First-principles data

According to DFT-LDA, the (110) surface of YAlSi (I41md) (4.3 Å film) has a conduction band minimum below the vacuum level of 4.01 eV.
According to r2SCAN meta-GGA, Ge₁₁Sn₃ (R3m) has an a-axis length of 4.157 Å and a c-axis lattice parameter of 71.33 Å.